At the HSE06 on r²SCAN geometries level, a Ga atom (bonded to 4 O; to 5 O without the defect; 3.48 Å from the defect) at an O vacancy holding two H (charge +2; as one H on metal and a hydroxyl; the missing O was bonded to 2 Ga and 2 Zn; nearest metals Ga at 1.7 Å, Ga at 2.3 Å, Zn at 2.4 Å, Zn at 2.5 Å and Ga at 3.5 Å) in amorphous Ga-Zn-O with Ga:Zn = 2:1 (remark: such values missed their lab check; a learned potential made the glass) shows a NQCC C_Q for Ga-71 of 19.8 MHz.
According to r2SCAN meta-GGA, a Ga atom (bonded to 4 O at 1.81 to 1.93 Å) in amorphous Ga-Zn-O with Ga:Zn = 5:1 (defect-free quenched configuration #3) (remark: such values missed their lab check; a learned potential made the glass; the sign means little, as η is near 1) has a NQCC C_Q for Ga-71 of 20.2 MHz and an electric field gradient asymmetry parameter of 0.94.
At the r2SCAN meta-GGA level, a Ga atom (bonded to 6 O at 1.87 to 2.07 Å) in glassy Ga₂O₃ (defect-free quenched configuration #6) (remark: such values missed their lab check; a learned potential made the glass) shows a NQCC C_Q for Ga-71 of -11.4 MHz and an electric field gradient asymmetry parameter of 0.29.
According to HSE06 on r²SCAN geometries, a Ga atom (bonded to 4 O; 3.52 Å from the defect) at an O vacancy holding two H (charge 0; as two H on metals; the missing O was bonded to 2 In and 1 Ga; nearest metals Ga at 1.8 Å, In at 2.1 Å, In at 2.5 Å, Ga at 3.0 Å and Zn at 3.0 Å) in amorphous mixed oxide of indium, gallium and zinc in the atomic proportions 2:3:1 (remark: such values missed their lab check; a learned potential made the glass) has a NQCC C_Q for Ga-71 of 11.8 MHz.
At the HSE06 on r²SCAN geometries level, a Ga atom (bonded to 4 O; 2.38 Å from the defect) at an O vacancy (charge +2; the missing O was bonded to 3 Ga; nearest metals Ga at 1.8 Å, Ga at 2.3 Å, Ga at 2.4 Å, Ga at 2.5 Å and In at 3.5 Å) in amorphous In-Ga-O with In:Ga = 1:5 (remark: such values missed their lab check; a learned potential made the glass) shows a NQCC C_Q for Ga-71 of -17.6 MHz.
According to HSE06 on r²SCAN geometries, a Ga atom (bonded to 4 O; 3.39 Å from the defect) at interstitial H (charge -1; as H on metal; nearest metals Ga at 1.7 Å, In at 1.9 Å, Ga at 3.0 Å, Ga at 3.3 Å and In at 3.3 Å) in amorphous In-Ga-O with In:Ga = 1:2 (remark: such values missed their lab check; a learned potential made the glass; usually not the lowest form at this charge) has a NQCC C_Q for Ga-71 of 18.7 MHz.